Calculated properties

r2SCAN predicts that a neutral O monovacancy in rhombohedral CaMo16O44 in R-3, #148 (in the oxygen-rich limit) has an E_form of 3.67 eV.

r2SCAN predicts that monoclinic Al16O32Sn7V in Cm, #8 (remark: the magnetic order is undecided) has a net spin moment of 0.05 μB per atom.

r2SCAN predicts that Nd2Nb3Si4 in Pnma has a K_0 of 132 GPa.

r2SCAN predicts that cubic RuSn in Pm-3m, #221 has a shear modulus of elasticity of 67 GPa and a Young's modulus (Y) of 180 GPa.

r2SCAN gives orthorhombic MnPd2 in Pnma, #62 an average energy of a set of vacancies of 1.52 eV.

r2SCAN gives orthorhombic AgS4Y6 in Cmcm, #63 an average volume per atom of 23.2 Å^3/atom.

r2SCAN+rVV10 predicts that Hf3Si2 in P4/mbm has a theoretical band gap of 0.00 eV.

HSE06 predicts that monoclinic bismuth scandium oxide in C2/c, #15 (remark: without LO-TO splitting) has a maximum zone-center phonon frequency (no LO-TO splitting) of 667 cm⁻¹.